Computed values

At the r²SCAN level, the (170) surface of CaCuIn2 in Cmcm shows an E_surf of 0.78 J/m^2. At the r²SCAN level, orthorhombic Ca5Al2Si2N8 in Pbcn, No. 60 shows a formation energy per atom of -1.43 eV/atom. According to r²SCAN, the (0001) surface of ZrP2O6F2 in P-3m1 has an ionization energy of 8.30 eV. At the r2SCAN+rVV10 level, the (120) surface of Sc2Al3 in Fdd2 shows an E_surf of 1.55 J/m^2. At the band alignment in G0W0 (on r2SCAN's bands) level, a (100)-oriented surface of cubic titanium orthosilicate (TiSiO4) in F-43m, No. 216 (remark: from the mean of two faces 0.4 eV apart) shows a G₀W₀ ionization energy (IE) of the lowest-energy facet of 9.57 eV and an electron affinity χ of the lowest-energy surface from G_0W_0 of 2.08 eV. According to GGA-PBEsol, a (111)-oriented surface of cubic Sc2OsRh in Fm-3m, No. 225 has an E_surf of 2.20 J/m^2. According to the study of a defect in DD-RSH-CAM (with r2SCAN+rVV10's lattice and size correction), zinc in an interstitial position in rhombohedral Tl2GeTeO6 in R3, No. 146 has a donor ionisation energy E_C − E_D calculated with DD-RSH-CAM of 1.76 eV and a deepest defect level from the nearest band edge (DD-RSH-CAM) of 1.76 eV. At the GGA-PBEsol level, cubic Li2IrAl in F-43m, No. 216 shows a volume of 13.0 A^3/atom. According to r²SCAN, Zr3Co8Al in R3m has an average vacancy-set energy of 1.59 eV. At the r2SCAN+rVV10 level, triclinic ScTeSe in P-1, No. 2 shows a bulk modulus B of 53 GPa. At the r2SCAN+rVV10 level, Sm16RuZn7Sb32 in I-42m shows a volume of 26.6 A^3/atom. At the r2SCAN+rVV10 level, cubic ordered Cd0.75Zn0.25Se in P-43m, No. 215 (remark: no self-trapped carrier was found) shows a hole self-trapping energy of 0.00 eV.